Computed values

r2SCAN gives Mg6Ga5Bi [Cmmm] a single-crystal elastic constant C44 of 6.9 GPa, a single-crystal elastic constant C55 of 12.9 GPa and a single-crystal elastic constant C66 of 21.1 GPa.
r2SCAN gives CuLa2Ca [P4mm] a nearest-neighbour La–Cu distance of 3.09 Å, a nearest-neighbour Ca–Cu distance of 3.15 Å and a La–La nearest-neighbor distance of 3.65 Å.
r2SCAN shifted to the HSE06 gap predicts that Pm2O5C [Cmcm] has a RI at 589 nm (along a) of 1.82, a refractive index nb at 589 nm of 1.92 and a real part of the refractive index for E ∥ c at 589 nm of 1.90.
r2SCAN gives Hf4ON [I41md] a ρλ product along the least favorable axis of 27.2 ×10⁻¹⁶ Ω m².
r2SCAN gives Rh2NiV [P4/mmm] an unscreened plasma frequency of 4.35 eV, an rms band velocity at the Fermi level of 4.41 ×10⁵ m/s, a product of electrical resistivity ρ and carrier mean free path λ of 12.5 ×10⁻¹⁶ Ω m², a lowest free-carrier plasma energy of 3.89 eV, a maximum plasma frequency of 4.56 eV and a ρ × λ (best axis) of 11.5 ×10⁻¹⁶ Ω m².
r2SCAN gives Zr2Ru5GaB2 [P4/mbm] a DOS at EF of 0.58 per eV per atom.
r2SCAN predicts that Ga2In2Ba3 [Immm] has a ΔHf of -0.55 eV/atom.
r2SCAN gives ZrInCuSe3 [P21/m] an energy above the ground-state hull of 66 meV per atom, a cohesive energy of the solid of 4.21 eV/atom and a crystal density of 5.72 g/cm^3.
r2SCAN gives Al4Ag4Ba [P42/nmc] an interband contribution to ε2 at 0.5 eV of 88, an interband contribution to ε2 at 0.75 eV of 54, an interband contribution to ε2 at 1 eV of 28, an interband contribution to ε2 at 1.25 eV of 21, an interband contribution to ε2 at 1.5 eV of 21 and an interband contribution to ε2 at 2 eV of 24.
r2SCAN+rVV10 shifted to the HSE06 gap predicts that NpNaCsCl6 [P-31c] has a long-wavelength index of refraction of 1.60, an electronic dielectric constant of 2.57, an index of refraction at 589 nm of 1.62, a zero-frequency electronic birefringence Δn(0) of 0.001, a birefringence (λ = 589 nm) of 0.001 and an Abbe's number of 38.
r2SCAN predicts that IrMgB [P6222] has a density of states at the Fermi level with spin-orbit coupling of 0.25 per eV per atom and an E_coh with spin-orbit coupling of 5.25 eV/atom.
r2SCAN predicts that GaAuSb [P-1] has an occupation n_5s per Sb atom of 1.8, an EF-referenced center of mass of the occupied Sb 5s partial DOS of -9.18 eV, an occupation n_5p per Sb atom of 3.3 and an EF-referenced center of mass of the occupied Sb 5p partial DOS of -3.20 eV.